DFT results

MgCd2Te3 [Cmc21], -2.25% uniaxial strain along [001] by r2SCAN+D3(BJ) -> average volume per atom 33.8 Å³ per atom
CdHg₆Se₇ [R3m, #160] by PBEsol -> elastic stiffness coefficient c44 12.49 GPa, νH 0.372, longitudinal sound speed in the polycrystalline material 3.033 km s⁻¹, polycrystalline shear wave velocity 1.370 km s⁻¹, θD^el 150.1 K
Sc₃TaO₇ [C222₁, #20] by PBEsol -> electron band mass 1.43 m_0
Sc3In3HfSe8 [R-3m] by PBEsol -> average volume per atom 25.3 Å³ per atom
Al₃NP₂ [P6₃mc, #186] by HSE06 -> theoretical minimum direct band gap 0.912 eV
MgIn₃ [Pm-3m, #221] by PBEsol -> bulk elastic modulus 46 GPa
Li₃NbS₃Te [R3m, #160], under biaxial strain of +1% in the (0001) plane by PBEsol -> strain energy per atom 0.270 meV per atom, average in-plane stress (tensile positive) 0.152 GPa
Na₇TaO₆ [R3, #146] by r2SCAN -> static k value 11.2